DFT results

Task: estimate the r2SCAN+rVV10 result for Cs2NbCl4F2 (space group I4/mmm).
Answer: antiferromagnetic-to-paramagnetic transition temperature 6.0 K, magnetic ordering temperature in the mean-field approximation 14 K, Weiss constant θ -15 K, magnon bandwidth 7.5 meV and maximum spin wave speed c$_{max}$ 5.9 km s⁻¹